First-principles data

compound	space group	case	functional	remark	result
Nb2B3	Cmcm	-	GGA-PBEsol	-	DOS near EF (about ±0.4 eV) 0.282 states/eV per atom
Sc3Ti2TaN6	No. 12	W_Ti center, 1 in 6	GGA-PBEsol	-	DOS near EF (about ±0.4 eV) 0.325 states/eV per atom
In5GaN4Sb2	No. 8	As_N center (site 3 of 4), 25% As	r2SCAN+SOC	-	DOS near EF (about ±0.4 eV) 0.141 states/eV per atom
Hf2Zr4TiN7	No. 8	neutral V_N center (site 6 of 7), 42-atom cell	BEEF-vdW	-	DOS near EF (about ±0.4 eV) 0.364 states/eV per atom
Ca2IrAgC	No. 123	-	OFR2	-	DOS near EF (about ±0.4 eV) 0.356 states/eV per atom
Hf4S4SeTe3	No. 156	La_Hf center (next to 3 S and 3 Se), 1 in 12	rev-vdW-DF2	-	DOS near EF (about ±0.4 eV) 0.259 states/eV per atom
TiCo15Al16	Fm-3m	-	BEEF-vdW	-	DOS near EF (about ±0.4 eV) 0.554 states/eV per atom; spin polarisation near the Fermi level 19.43 %; largest on-site spin moment 0.347 Bohr magnetons
La4AgZn3	No. 123	Zr_La center (next to 4 Ag, 6 La and 4 Zn), 1 in 16	HSE06 hybrid DFT	-	DOS near EF (about ±0.4 eV) 0.786 states/eV per atom
NbPtSi	No. 62	Hf_Nb center, 1 in 8	GGA-PBEsol	-	DOS near EF (about ±0.4 eV) 0.553 states/eV per atom
HfTi5C2N4	Pmm2	-	HSE06 hybrid DFT	-	DOS near EF (about ±0.4 eV) 0.278 states/eV per atom
Cu4SnSiTe6	No. 8	-	r2SCAN meta-GGA	-	DOS near EF (about ±0.4 eV) 0.159 states/eV per atom; energy of mixing ΔE_mix (reference states: Cu2SnTe3 and Cu2SiTe3, both in space group Imm2) 3.836 meV/atom
V3Co4Ga	Fmmm	-	r2SCAN meta-GGA	doubtful	DOS near EF (about ±0.4 eV) 0.599 states/eV per atom